Calculated properties

The Y_Al–Y_Al pair in sapphire (aluminum oxide) (charge -1, spin 1/2, about C1 symmetry, nucleus: Al with 6 O at 1.79 to 2.05 Å, 4.91 Å from the atom with the most spin) was studied in DD-PBE0 on HSE06 geometries, where its ²⁷Al CQ equals -12.4 MHz and its Voronoi spin population of the atom equals 0.009 electrons.